HSE06 (partly with r2SCAN force constants) + T-matrix gives I_Si in diamond cubic silicon (Fd-3m) (charge +1) (remark: not checked against measurements; rough, as its electronic state depends on the k-points) a frequency of the lowest phonon-scattering resonance, sharp or broad, determined from scattering phase shifts of 2.1 THz.
DFT (PBEsol) predicts that rock salt Al0.75Sc0.25N with C on 2.08% of the anion sites and O on 2.08% of the anion sites (stress-free, one quasi-random Al36Sc12CN46O cell) (remark: not checked against measurements) has an a-axis lattice constant of 4.176 angstrom.
HISS predicts that a near-interface Si dangling bond with two Si and one Ge back-bonds in the HfO2/SiO2/Si-strained Si0.75Ge0.25(001) stack (0.4 Å into the Si0.75Ge0.25 from interface 1, the upper (001) face of Si0.75Ge0.25 against SiO2, total charge -1, reaction: Si-H → H in one of that atom's back bonds) (remark: one path at one site in one model; the bonds that change differ from those named; the same calculation in HSE06 missed its lab check) has an energy of the transition state relative to the neutral passivated site alone and an electron at the conduction edge of Si0.75Ge0.25 of 2.22 eV and an energy of the final state relative to the neutral passivated site alone and an electron at the conduction edge of Si0.75Ge0.25 of 1.85 eV.
PBEsol ΔSCF on r2SCAN geometries predicts that C on O's site next to Ca on Zr's site in monoclinic ZrO2 (P21/c) (charge -2, on the O site with 3 Zr at 2.05 to 2.16 Å, atom: O with 2 Zr at 1.98 to 2.11 Å and 1 Ca at 2.22 Å, 2.2 Å from the defect) (remark: such values missed their lab check) has an oxygen 1s core-electron binding energy minus its value at the same site in the defect-free lattice of -0.77 eV and an O 1s BE shift referenced to the mean over O sites in the pristine host of -1.00 eV.
HSE06 on r2SCAN geometries predicts that an extra yttrium atom in sp² amorphous BN (mean over cells' lowest sites) (remark: not checked against measurements; the glass is a bond-switching model; a charge between them is left out, as it didn't stay on the guest) has a (+1/+3) CTL above the VBM of 1.08 eV.
ωB97M-V//ωB97X-D3(BJ) gives the gas-phase abstraction Al(CH3CH(CH3)O)(CH3)2 + NH2 → Al(CH3CH(CH2)O)(CH3)2 + NH3 a ΔH_rxn at 298 K of -18.3 kJ/mol, a Gibbs free energy of the products relative to the reactants at 100 °C and 1 bar of -17.8 kJ/mol, a Gibbs free energy of the products relative to the reactants at 200 °C and 1 bar of -17.9 kJ/mol, a Gibbs free energy of the products relative to the reactants at 300 °C and 1 bar of -18.2 kJ/mol and a Gibbs free energy of the products relative to the reactants at 400 °C and 1 bar of -18.6 kJ/mol.
DD-r2SCAN predicts that the (S_O–v_O) defect complex in monoclinic hafnium oxide (on the O site with 3 Hf neighbours at a mean 2.08 Å and the O site with 3 Hf neighbours at a mean 2.08 Å, net spin 1 μB at charge -1 and 0 μB at charge -2) (remark: it has rearranged away from the named sites; one charge is never the lowest (negative U); the host also self-traps holes; such values missed their lab check) has a classical (Franck-Condon) emission energy for radiative hole capture at charge -2 of 5.13 eV.
optB86b-vdW on r2SCAN geometries predicts that Ta migration by the vacancy mechanism in V2AlC (P63/mmc) (on Al's site, paired with a vacancy of Al) (remark: the same calculation in r2SCAN missed its lab check) has an activation energy of diffusion at a fixed vacancy concentration of 1.18 eV.
r2SCAN+rVV10 predicts that a surface Ga atom (bonded to 4 N, and to Ga of the adsorbate; 1.1 Å below the adsorbate-free surface's top heavy atom) beside reacted GaMe3 (split into CH3Ga (on Ga and N) and 2 × CH3 (on Ga)) on bare (10-10) face of GaN (coverage 1.01 per nm²) (remark: other products may be lower) has a smallest bond length d(Ga–N) of 1.86 angstrom, a maximum Ga–N bond length of 1.95 angstrom and a length of the Ga–Ga bond to the adsorbate of 2.51 angstrom.
r2SCAN+rVV10 gives the etch step (*O)3Si(OH) + HF(g) + NH3(g) → (*O)3SiF + H2O(g) + NH3(g) (HF replacing OH, with NH3 as the proton's relay) on hydroxylated low-cristobalite SiO2(101) with 4.9 non-geminal silanols per nm² (1.63 nm² cell) (remark: this method missed its lab check on barriers; a higher saddle may lie on the way; the saddle covers only a later part of the step) a transition-state energy relative to the separated reactants of -0.75 eV.
PBEsol on r2SCAN geometries gives an extra Ni atom in amorphous HfSiO4 (mean over cells' lowest sites) (remark: not checked against measurements; a learned potential made the glass) a (+1/+2) CTL above the VBM of 1.32 eV, a (0/+1) CTL above the VBM of 2.38 eV and a (-1/0) CTL above the VBM of 4.13 eV.
PBEsol with a finer k-mesh on r2SCAN+rVV10 geometries predicts that a short-circuited RuAl(110)/Hf0.5Zr0.5O2(001)/RuAl(110) capacitor with a ferroelectric Pca2_1 film (8 cation planes thick, ordered alloy, CsCl-type RuAl strained to fit the film, abrupt single-domain model, polarization counted from cubic fluorite, with 1 O removed for each outermost cation at its top interface, polarized toward the top interface) (remark: the same calculation in HSE06 missed its lab check; a band edge may be pinned at the Fermi level) has a Schottky barrier for electrons ΦBn (P away from the contact) of 1.20 eV, a φBn at the interface where P points from the film into the electrode of 0.27 eV, a hole Schottky barrier height with polarization pointing away from the interface of 2.80 eV and a Schottky barrier for holes ΦBp (P toward the contact) of 3.73 eV.
r2SCAN + a Boltzmann size-effect model gives CaAu2 (Imma) ((111) top surface, current along [1-10], single crystal with fully diffuse surfaces) (remark: not checked against measurements; its bulk resistivity comes from a calculation that missed its lab check) a resistivity of a 5 nm wide square wire at 295 K of 58.4 uOhm cm, a resistivity of a 10 nm wide square wire at 295 K of 36.4 uOhm cm and a resistivity of a 20 nm wide square wire at 295 K of 25.3 uOhm cm.
LDA on r2SCAN+rVV10 geometries gives a shorted capacitor of polar (Pca21) ZrO2 (001) between Ti-ended TiN(111) electrodes (8 cation planes thick, rock-salt TiN strained to fit the film, abrupt single-domain model, polarization counted from cubic fluorite, with 1/2 O added and 1/2 H added for each outermost cation at its top interface, at the top electrode) (remark: the same calculation in r2SCAN+rVV10 missed its lab check; a band edge is near the Fermi level in r2SCAN+rVV10, so carriers may spill into the film; electrons in the film probably pin an interface's barrier; includes any change in the interface's bonding) a change in the interfacial barrier EC − EF on ferroelectric switching (P away from minus toward the electrode) of 0.11 eV.
ωB97M-V/SMD//B3LYP-D4 gives the transition state in the aqueous oxidation of the Si-Si bond of SiH3-SiH3 (a cluster model of silicon) by H2O2 (1 further explicit water, etchant at 1 mol/L, one-step oxidation; at this point: 2 Si-O bonds form, Si-Si breaks and O-O breaks) a Wiberg bond order (WBO) of the silicon–silicon bond to the leaving group of 0.88, an IAO charge on the central Si atom of 0.55 e, an IAO charge on the leaving Si of 0.34 e and a Wiberg index of the developing Si···O bond of 0.35.
r2SCAN ΔSCF predicts that Bi on Ge's site next to In on Ge's site in diamond-cubic Ge (Fd-3m) (at the measured lattice, charge 0, atom: Bi with 3 Ge at 2.67 Å and 1 In at 2.81 Å, part of the defect) (remark: such values missed their lab check, which had only other elements; one k-point can split like atoms by about 0.3 eV; the frozen core may make Bi's shifts too large) has a ΔEB(Bi 4f) relative to Bi_Ge (q = +1) of -0.52 eV, an initial-state Bi 4f binding-energy shift with respect to the Bi_Ge defect with charge +1 of -0.54 eV and a Bi 4f XPS shift due to final-state effects (referenced to bismuth substituting for germanium in the +1 charge state) of 0.02 eV.
RPBE//rev-vdW-DF2 predicts that the reaction Rh(Me-amd)(CO)2* → Rh(CH3NC(CH3)NCH2)(CO)2* + H* on Rh(111) precovered with 23.5 B per nm² (1.57 nm² cell, Me-amd: N,N'-dimethylacetamidinate) (remark: the layer has a lower arrangement that the search missed; the surface itself rearranges; the search may have missed a lower arrangement of the layer; it binds differently on the clean surface; the clean surface's cell may differ in width) has a difference in gas-referenced transition-state energy between the covered and clean surfaces (covered − clean) of 1.19 eV.
r2SCAN meta-GGA predicts that Sb diffusion along the symmetric tilt grain boundary of hcp Ru with boundary plane (11-21) and tilt axis [1-100] (remark: this method missed its lab check) has a sum of migration energy along [1-100] and any defect formation energy of 3.13 eV, a sum of migration energy along [11-2-6] and any defect formation energy of 3.13 eV, an activation energy in the easiest direction minus the bulk value of -1.61 eV and an activation energy in the easiest direction minus the bulk value, plus the segregation energy of -2.18 eV.
LAK ΔSCF on r2SCAN geometries predicts that a-InGaZnO (In:Ga:Zn = 1:3:6) (defect-free, quenched sample 8) (remark: such values missed their lab check; a learned potential made the glass) has a shift in the average binding-energy separation (O 1s minus In 3d) with respect to crystalline In2O3 of 0.27 eV, a shift of the average ΔBE (O 1s − Ga 2p) from its value in crystalline β-Ga2O3 of -0.21 eV and a shift in the average binding-energy separation (O 1s minus Zn 2p) with respect to crystalline ZnO of -0.28 eV.
r2SCAN ΔSCF gives an O atom (bonded to 1 Si at 1.64 Å and 1 Ta at 1.91 Å with an angle of 134°; 2.5 Å from the defect's centre; 2.0 Å into the amorphous SiO2 from the electrode's outer plane) at an O vacancy (3.9 Å into the amorphous SiO2 from the electrode's outer plane) in a stack of metal-insulator-metal stack (amorphous SiO2, TaN(001) electrodes, O excess of 4.0 atoms/nm²) (remark: atoms' shifts narrowly missed their lab check; one small model of the interface; the oxide's binding energies are probably too high) an O 1s CEBE (zero at EF, scale calibrated to one measured line) of 531.12 eV.
r2SCAN meta-GGA predicts that H diffusion along the coincidence interface of Cu(111) with Al-terminated α-Al2O3(0001) (matched at 13:4 surface cells, rotated by 13.9°, Al2O3 strained by -4.2% and -4.2%) (remark: this method missed its lab check; an idealized interface; the cell's two interfaces act on each other across the thin layer) has a segregation energy from the Cu lattice interior, most stable bulk site as reference (negative = stable segregation) of -0.48 eV.
r2SCAN on HSE06 geometries gives the (Ge_La–O_i) defect complex in A-type lanthanum oxide (charge 0, spin 1/2, about C1 symmetry, nucleus: O with 4 La at 2.31 to 2.62 Å, part of the defect, 5.65 Å from the atom with the most spin) (remark: this charge is never the stable one) a CQ(¹⁷O) of -1.46 MHz and a Voronoi spin population of the atom of 0.000 electrons.
RPBE gives As solute at the Σ11 (332)/[1-10] symmetrical tilt grain boundary of bcc Mo (one solute atom per 0.93 nm²) (remark: only its sign in r2SCAN was checked against measurements) a free-surface minus interface segregation energy per solute atom (Rice-Wang, negative = embrittling), with the most stable site on either fracture surface of -1.97 eV.
r2SCAN meta-GGA predicts that an O atom (bonded to 3 In and 1 Ga; 3.45 Å from the defect) at an O vacancy (charge +2; the missing O was bonded to 1 In, 2 Ga and 1 Zn; nearest metals Zn at 2.4 Å, Ga at 2.5 Å, In at 2.8 Å, Ga at 2.9 Å and Ga at 3.5 Å) in a-InGaZnO (In:Ga:Zn = 3:2:1) (remark: not checked against measurements; a learned potential made the glass; without the cell's charged background, about 0.2 eV higher per unit of positive charge; with the core hole its sign may differ) has an initial-state contribution to the O 1s binding energy shift from the average over O atoms in the defect-free film of 0.18 eV and an O 1s binding energy shift in the initial-state approximation, relative to the same atom without the defect of -0.03 eV.